Computed values

bare monoclinic HfO2(-111), C atom (in CF; bonded to F, and to O and Hf of the surface) of reacted CF2 (split into CF (on Hf and O) and F (on Hf)), coverage 0.76 per nm² by r2SCAN+rVV10 (remark: other products may be lower) => length of the C–F bond 1.33 Å, adsorbate–substrate bond distance d(C–O) 1.23 Å, adsorbate–substrate bond distance d(C–Hf) 2.30 Å, z coordinate relative to the highest non-hydrogen atom of the slab without adsorbate 0.8 Å